First-principles data

[r²SCAN] amorphous Ga-Zn oxide (Ga:Zn = 1:5), Zn atom (bonded to 4 O; 1.96 Å from the defect) at an O vacancy (charge +2; the missing O was bonded to 4 Zn; nearest metals Zn at 2.0 Å, Zn at 2.2 Å, Zn at 2.6 Å, Zn at 2.9 Å and Zn at 3.3 Å) (remark: such values missed their lab check; a learned potential made the glass): ⁶⁷Zn NQCC (C_Q) = -14.3 MHz, quadrupole asymmetry parameter η = 0.77